| Compound | Space group | System | experiment | Theory | Remark | Result |
|---|---|---|---|---|---|---|
| InVO4 | Cmcm | - | - | r2SCAN meta-GGA | - | formation enthalpy -2.3 eV per atom |
| CuZnSn3P5 | P1 | - | - | r2SCAN+rVV10 | - | formation enthalpy -0.2 eV per atom |
| Co2(CN2)3 | R-3c | - | - | HSE06, on the structure from r2SCAN, of the electrons alone, at long wavelengths | - | refractive index from the HSE06 hybrid functional 2.815; Δn (HSE06) 1.550 |
| Ti4Ag3O | P-3m1 | - | - | r2SCAN meta-GGA | - | net magnetization 0.0 μ_B/atom |
| Cs3InP2 | Ibam | temperature: 300 | - | Boltzmann equation in PET-MAD, on a structure that the potential relaxed and DFT didn't | - | proportion of lattice thermal conductivity due to interband phonon tunnelling at room temperature (Boltzmann transport, machine-learned interatomic potential) 11 %; MLIP-BTE ratio of four-phonon to total scattering for heat-conducting modes at room temperature 13 %; cutoff MFP giving half of the total lattice thermal conductivity at room temperature by the BTE with a machine-learned force field 5.7 nm |
| Li2BiSeBr3 | P3m1 | - | - | r2SCAN+D4 | - | V/N 28 Å^3/atom |
| Na2SrZnSb2 | Pmn2_1 | - | - | HSE06 hybrid DFT | - | calculated energy gap 1.0 eV |
| Lu3Ru3GeAs2 | P-62m | - | - | DFT (PBEsol) | - | electrical resistivity of a square nanowire 8 nm wide at room temperature 6.7 μΩ cm |
| ThNbN3 | Pm-3m | - | - | r2SCAN meta-GGA | - | formation enthalpy -1.3 eV per atom |
| lutetium oxycarbonate | Cmcm | - | - | r2SCAN meta-GGA | - | net magnetization 0.0 μ_B/atom |
| BaAgP | P6_3/mmc | - | - | r2SCAN+rVV10 | - | electron density-of-states effective mass 1.112 m0; m*e along the lightest axis 0.43 m0; m*e along the heaviest axis 0.921 m0; energy of the next band above the CBM at the same k-point, relative to the CBM 0.13 eV; m*_DOS,h 0.428 m0; minimum eigenvalue of the hole effective-mass tensor 0.157 m0 |
| MgTcB4 | Immm | - | - | PBEsol, harmonic | - | lowest Γ-point optical phonon frequency (PBEsol, negative if imaginary) 257 cm-1; GGA-PBEsol frequency of the top Gamma-point phonon excluding the LO shift 969 cm-1; PBEsol-calculated frequency of the lowest-lying cell-doubling phonon (negative for an unstable mode) 82 cm-1; most negative imaginary-mode wavenumber calculated with the PBEsol functional (0 if none) 0 cm-1; highest phonon frequency calculated with PBEsol 981 cm-1; centroid of the PBEsol phonon density of states 517 cm-1 |
| GdIrH2 | Cmcm | - | - | r2SCAN meta-GGA | the magnetic order is undecided | net magnetization 0.0 μ_B/atom |
| LiNi2Al4 | I4_1/amd | - | - | r2SCAN meta-GGA | - | net magnetization 0.0 μ_B/atom |
| rock-salt silver chloride | - | gap: HSE06, wavelength: 589, thickness: 500 | refractive index 2.071 (cubic, 293 K) | r2SCAN+rVV10 with independent particles and HSE06's gap, at 589 nm | - | index of refraction n for 589 nm light 2.15; birefringence Δn at 589 nm 0.000 |
| IrSn2 | I4/mcm | - | - | r2SCAN meta-GGA | - | minimum directional plasma frequency 4.14 eV; maximum plasma frequency over all directions 5.59 eV; r.m.s. velocity on the Fermi surface 8.15 10⁵ m/s; ρλ product 16.3 10⁻¹⁶ Ω m²; ρλ along the best axis 14.5 10⁻¹⁶ Ω m²; highest ρλ among the transport axes 21.8 10⁻¹⁶ Ω m² |